[transition-state theory on rev-vdW-DF2//r²SCAN+rVV10] clean (110) facet of W, HfCl4 adsorbed on a full inhibitor layer of pentanenitrile (bound by BuCN → C5H8N* + ½ H2; 2.7 per nm²), less one molecule per cell,, lateral cell area 1.48 nm², under 10 Pa of gas (remark: not checked against measurements; with estimated vibrations): lg θeq for molecular adsorption at 250 °C, with no reactions considered = 0.0
[transition-state theory on optB88-vdW//r²SCAN+rVV10] amorphous Si2N2O with surface coverages of 1.7 nm⁻² for NH2, 3.4 nm⁻² for OH and 3.4 nm⁻² for NH, HfCl4 adsorbed on a full inhibitor layer of (dimethylamino)trimethylsilane (bound by SiMe3(NMe2) + H* → SiC3H9* + C2H7N; 2.5 per nm²), less one molecule per cell,, lateral cell area 1.18 nm², under 10 Pa of gas (remark: not checked against measurements; one patch of a glass that a learned potential made; the slab has a lower form; with estimated vibrations): lg θeq for molecular adsorption at 250 °C, with no reactions considered = -4.2
[transition-state theory on optB88-vdW//r²SCAN+rVV10] bare Mo(110), MoCl5 adsorbed on a full inhibitor layer of ethanol (bound by EtOH → C2H5O* + ½ H2; 5.9 per nm²), 1.54 nm² cell, gas at 10 Pa (remark: not checked against measurements; the adsorbed precursor is ionized, so this holds only at about one per cell; with estimated vibrations): lg θeq for molecular adsorption at 400 °C, with no reactions considered = 0.0
[transition-state theory on rev-vdW-DF2//r²SCAN+rVV10] bare TiN(100) slab, bis(ethylcyclopentadienyl)ruthenium adsorbed on a full inhibitor layer of N,N-dimethylaniline (bound by PhNMe2 → C8H10N* + ½ H2; 2.2 per nm²), lateral cell area 1.78 nm², under 10 Pa of gas (remark: not checked against measurements; its electronic state is in doubt; with estimated vibrations): lg θeq for molecular adsorption at 250 °C, with no reactions considered = -8.6
[transition-state theory on r²SCAN+rVV10] amorphous TiO2 with 4.1 OH per nm², tetrakis(dimethylamido)hafnium adsorbed on a full inhibitor layer of 3-hexyne (bound by hexyne + H* → C6H11*; 2.7 per nm²), less one molecule per cell,, 1.46 nm² cell, gas at 10 Pa (remark: not checked against measurements; it binds more strongly between the inhibitors; one patch of a glass that a learned potential made; rates may be too high at low temperature; with estimated vibrations): lg θeq for molecular adsorption at 250 °C, with no reactions considered = -7.5
[transition-state theory on HSE06-D3(BJ)//r²SCAN+rVV10] a-SiO2 (4.1 OH/nm²), dichlorodimethylsilane adsorbed, lateral cell area 1.45 nm², under 10 Pa of gas (remark: not checked against measurements; one patch of a glass that a learned potential made; the slab has a lower form): lg θeq for molecular adsorption at 250 °C, with no reactions considered = -4.1
[transition-state theory on r²SCAN+rVV10] amorphous Si3N4 with 4.3 NH2 and 4.3 NH per 100 Å² of surface, (cyclopentadienyl)tris(dimethylamido)hafnium adsorbed on a full inhibitor layer of butanal (bound by butanal → C4H8O*; 0.9 per nm²), lateral cell area 1.16 nm², under 10 Pa of gas (remark: not checked against measurements; one patch of a glass that a learned potential made; the slab has a lower form; with estimated vibrations): lg θeq for molecular adsorption at 250 °C, with no reactions considered = -4.8
[transition-state theory on optB88-vdW//r²SCAN+rVV10] wurtzite CoO(0001) with 5.7 bridging OH per nm² (a model of native cobalt oxide), MoO2Cl2 adsorbed on a full inhibitor layer of acetic acid (bound by AcOH + OH* → C2H3O2* + H2O; 5.7 per nm²), lateral cell area 1.40 nm², under 10 Pa of gas (remark: not checked against measurements; its electronic state is in doubt; this method nearly closes the oxide's gap; with estimated vibrations): lg θeq for molecular adsorption at 400 °C, with no reactions considered = -9.8
[transition-state theory on r²SCAN+rVV10] clean (0001) facet of Ru, (1,3-cyclohexadiene)(p-cymene)ruthenium adsorbed on a full inhibitor layer of aniline (bound by aniline → C6H6N* + ½ H2; 1.9 per nm²), less one molecule per cell,, lateral cell area 1.57 nm², under 10 Pa of gas (remark: not checked against measurements; crowded by its periodic images; with estimated vibrations): lg θeq for molecular adsorption at 250 °C, with no reactions considered = 0.0
[transition-state theory on optB88-vdW//r²SCAN+rVV10] H-covered Si0.5Ge0.5(100)-(2×1) in which both atoms of every dimer carry one H each, AsH3 adsorbed, lateral cell area 1.22 nm², under 10 Pa of gas (remark: not checked against measurements; one random arrangement of the alloy): lg θeq for molecular adsorption at 250 °C, with no reactions considered = -8.4
[transition-state theory on optB88-vdW//r²SCAN+rVV10] a-HfO2 (6.7 OH/nm²), tetrakis(dimethylamido)hafnium adsorbed on a full inhibitor layer of trimethoxy(phenyl)silane (bound by SiPh(OMe)3 + H* → SiC8H11O2* + CH4O; 2.5 per nm²), lateral cell area 1.19 nm², under 10 Pa of gas (remark: not checked against measurements; one patch of a glass that a learned potential made; with estimated vibrations): lg θeq for molecular adsorption at 250 °C, with no reactions considered = -5.5
[transition-state theory on r²SCAN+rVV10] amorphous Al2O3 with 7.2 OH per nm², MoF6 adsorbed on a full inhibitor layer of ethanol (bound by EtOH + OH* → C2H5O* + H2O; 5.4 per nm²), less one molecule per cell,, 1.11 nm² cell, gas at 10 Pa (remark: not checked against measurements; one patch of a glass that a learned potential made; the slab has a lower form; with estimated vibrations): lg θeq for molecular adsorption at 400 °C, with no reactions considered = -8.4